DFT results

melt-quenched amorphous Ge33S40Se27; r2SCAN with HSE06's shift (remark: a learned potential made the glass); refractive index (1550 nm): 2.199
melt-quenched amorphous Ge47S9Se15Te29; r2SCAN with HSE06's shift (remark: a learned potential made the glass); refractive index (1550 nm): 4.123
melt-quenched amorphous Ga30Ge14Te56; r2SCAN with HSE06's shift (remark: a learned potential made the glass); refractive index (1550 nm): 3.754
melt-quenched amorphous As39Ge9Se52; r2SCAN with HSE06's shift (remark: a learned potential made the glass); refractive index (1550 nm): 2.861
amorphous Ge34Te37Se29; r2SCAN with HSE06's shift (remark: a learned potential made the glass); refractive index (1550 nm): 3.678
melt-quenched amorphous Ge5In6Se89; r2SCAN with HSE06's shift (remark: a learned potential made the glass); refractive index (1550 nm): 2.763
melt-quenched amorphous Ge44S56; r2SCAN with HSE06's shift (remark: a learned potential made the glass); refractive index (1550 nm): 2.642
melt-quenched amorphous In17Sb12Se8Te63; r2SCAN with HSE06's shift (remark: a learned potential made the glass); refractive index (1550 nm): 4.252